{"compound": "Zn2Cu2PdTi2", "space_group": "R-3m, rhombohedral", "method": "r2SCAN", "near-Fermi-level density of states (DOS, window half-width ≈ 0.4 eV) [states/eV per atom]": 0.457, "spin polarization P close to the Fermi level [%]": 1.57, "maximum site-projected spin moment [μB]": 0.482}